First-principles data

| Crystal | Symmetry | Functional | Density [g/cm³] | States at Fermi level [per eV per atom] |
|---|---|---|---|---|
| CaMgAl | Imma | DFT (PBEsol) | 2.12 | 0.59 |